Compound, Symmetry, System, Functional, Result
SnAl2, I4/mmm, at the lattice parameters of GaAl2, DFT-PBE, average nearest-neighbor distance 2.758 Å; average Sn-site bond length (12 nearest neighbors) 2.958 Å
Rb2ScAgBr6, Fm-3m, "(111) biaxial strain, ε_∥ = +4.5%, ε_⊥ = 0", DFT-PBE, average nearest-neighbor distance 2.968 Å; minimum distance from Sc to its nearest neighbors 2.704 Å; largest Sc–ligand distance in the first coordination shell 2.704 Å
Sb2SSeI2, Pmn2_1, "+2.4% [010] uniaxial strain, lateral dimensions fixed", PBE+D3(BJ), average nearest-neighbor distance 2.762 Å; minimum distance from S to its nearest neighbors 2.505 Å; largest S–ligand distance in the first coordination shell 2.703 Å
Li5HfP3, C2/c, "(001) biaxial strain, ε_∥ = -2.4%, ε_⊥ = 0", DFT-PBE, average nearest-neighbor distance 2.497 Å; minimum distance from Li to its nearest neighbors 2.476 Å; largest Li–ligand distance in the first coordination shell 3.090 Å
TaNb4C5, C2/m, "+3% uniaxial strain along [010], other dimensions held", DFT-PBEsol, average nearest-neighbor distance 2.218 Å; minimum distance from C to its nearest neighbors 2.205 Å; largest C–ligand distance in the first coordination shell 2.265 Å
FePTe3, -, "freestanding sheet, uniaxial strain of +1% in the sheet plane, transverse to the shortest primitive vector", DFT (LDA), average nearest-neighbor distance 2.438 Å; thickness d from the bottommost to the topmost atom 2.941 Å; minimum distance from P to its nearest neighbors 2.148 Å; largest P–ligand distance in the first coordination shell 2.148 Å; transverse in-plane strain ε_trans -0.342 %
MoReS4, -, "sheet, -1.6% biaxial strain in its plane", DFT-PBE, average nearest-neighbor distance 2.392 Å; thickness d from the bottommost to the topmost atom 3.332 Å; minimum distance from Re to its nearest neighbors 2.377 Å; largest Re–ligand distance in the first coordination shell 2.408 Å
Zn4GeSiO8, I-4, +3.6% shear strain between [001] and [100], DFT-PBEsol, average nearest-neighbor distance 1.777 Å; minimum distance from Zn to its nearest neighbors 1.947 Å; largest Zn–ligand distance in the first coordination shell 1.987 Å
AlB2, P6/mmm, "+2.25% biaxial strain in the (10-10) plane, other dimensions held", DFT-PBEsol, average nearest-neighbor distance 1.959 Å; minimum distance from B to its nearest neighbors 1.737 Å; largest B–ligand distance in the first coordination shell 1.760 Å
ordered AlP0.5As0.5, R3m, "(0001) biaxial strain, ε_∥ = +1%, ε_⊥ = 0", DFT-PBEsol, average nearest-neighbor distance 2.406 Å; minimum distance from As to its nearest neighbors 2.451 Å; largest As–ligand distance in the first coordination shell 2.466 Å
Bi3SbTe6, -, "freestanding sheet, uniaxially strained by +2.4% along a shortest lattice vector, transverse dimensions unchanged", DFT-PBE, average nearest-neighbor distance 3.087 Å; thickness d from the bottommost to the topmost atom 7.454 Å; minimum distance from Te to its nearest neighbors 2.972 Å; largest Te–ligand distance in the first coordination shell 3.305 Å
ordered Ge0.5Si0.5O2, Cmmm, "(001) biaxial strain, ε_∥ = +3%, ε_⊥ = 0", DFT-PBEsol, average nearest-neighbor distance 1.839 Å; minimum distance from Si to its nearest neighbors 1.807 Å; largest Si–ligand distance in the first coordination shell 1.872 Å
La2ScAlO6, P4/mmm, at the lattice parameters of La2FeAlO6, DFT-PBEsol, average nearest-neighbor distance 2.011 Å; average Sc-site bond length (6 nearest neighbors) 1.930 Å
Fe3NiB4, Pmn2_1, "(100) biaxial strain, ε_∥ = +2.25%, ε_⊥ = 0", DFT-PBEsol, average nearest-neighbor distance 1.963 Å; minimum distance from B to its nearest neighbors 1.792 Å; largest B–ligand distance in the first coordination shell 1.806 Å
ordered Sn0.1Si0.4Ge0.5, I-4m2, "+2% [001] uniaxial strain, lateral dimensions fixed", DFT-PBEsol, average nearest-neighbor distance 2.445 Å; minimum distance from Ge to its nearest neighbors 2.421 Å; largest Ge–ligand distance in the first coordination shell 2.601 Å
TaReSi, Ima2, "+1.5% biaxial strain in the (100) plane, other dimensions held", DFT-r2SCAN, average nearest-neighbor distance 2.551 Å; minimum distance from Re to its nearest neighbors 2.440 Å
Zn2GaAl3O8, Cm, at the lattice parameters of Zn2InAl3O8, DFT-PBE, average nearest-neighbor distance 1.946 Å; average Ga-site bond length (6 nearest neighbors) 2.108 Å
PtSe2, -, "freestanding sheet, at the lattice parameters of PtS2", DFT-PBEsol, average nearest-neighbor distance 2.472 Å; thickness d from the bottommost to the topmost atom 2.794 Å; average Se-site bond length (3 nearest neighbors) 2.472 Å
ZnSnBi2, R3m, "+3% shear, axes [11-20] and [0001]", DFT-PBEsol, average nearest-neighbor distance 2.772 Å; minimum distance from Zn to its nearest neighbors 2.675 Å; largest Zn–ligand distance in the first coordination shell 2.832 Å
LuInGa2O6, P-3m1, at the lattice parameters of ScInGa2O6, DFT-PBEsol, average nearest-neighbor distance 1.971 Å; average Lu-site bond length (6 nearest neighbors) 2.184 Å
MgCdZnO3, Cm, "(001) biaxial strain, ε_∥ = +1.5%, ε_⊥ = 0", DFT-r2SCAN, average nearest-neighbor distance 2.020 Å; minimum distance from Mg to its nearest neighbors 1.962 Å; largest Mg–ligand distance in the first coordination shell 2.046 Å
La8N4S3Se3, Pm, "(001) biaxial strain, ε_∥ = -2.25%, ε_⊥ = 0", DFT-PBEsol, average nearest-neighbor distance 2.537 Å; minimum distance from N to its nearest neighbors 2.315 Å; largest N–ligand distance in the first coordination shell 2.393 Å
ZrTaB2, P4/mmm, at the lattice parameters of ZrTaC2, DFT-r2SCAN, average nearest-neighbor distance 2.285 Å; average B-site bond length (6 nearest neighbors) 2.289 Å
WSSe, R3m, "+1.5% biaxial strain in the (0001) plane, other dimensions held", PBE+D3(BJ), average nearest-neighbor distance 2.463 Å; minimum distance from W to its nearest neighbors 2.423 Å; largest W–ligand distance in the first coordination shell 2.542 Å
zinc-blende GaN, F-43m, "+2.4% biaxial strain in the (110) plane, other dimensions held", DFT-PBEsol, average nearest-neighbor distance 1.970 Å; minimum distance from Ga to its nearest neighbors 1.970 Å; largest Ga–ligand distance in the first coordination shell 1.986 Å
ordered In0.75Al0.25N, R3m, at the lattice parameters of In3GaN4, DFT-PBEsol, average nearest-neighbor distance 2.062 Å; average Al-site bond length (4 nearest neighbors) 2.009 Å
HgZnS2, R-3m, on the lattice of CdZnS2, DFT-PBE, average nearest-neighbor distance 2.604 Å; average Hg-site bond length (6 nearest neighbors) 2.760 Å
ZrPtSe4, P2/m, at the lattice parameters of TiPtSe4, PBE+D3(BJ), average nearest-neighbor distance 2.571 Å; average Zr-site bond length (6 nearest neighbors) 2.657 Å
W2C, P-31m, "+3% biaxial strain in the (0001) plane, other dimensions held", DFT-r2SCAN, average nearest-neighbor distance 2.146 Å; minimum distance from W to its nearest neighbors 2.142 Å; largest W–ligand distance in the first coordination shell 2.161 Å
Pt3Ir5Si8, Cm, at the lattice parameters of Pt3Ni5Si8, DFT-PBE, average nearest-neighbor distance 2.363 Å; mean distance between the Ir site and its first-shell neighbors 2.550 Å
Li3ScGa2S6, -, sheet, DFT-PBEsol, average nearest-neighbor distance 2.341 Å; thickness d from the bottommost to the topmost atom 2.554 Å; a 5.696 Å; unit-cell edge length b 17.10 Å; average Sc-site bond length (4 nearest neighbors) 2.453 Å
SrCaHfSnO6, F-43m, at the lattice parameters of BaCaHfSnO6, DFT-PBEsol, average nearest-neighbor distance 2.216 Å; average Sr-site bond length (12 nearest neighbors) 2.895 Å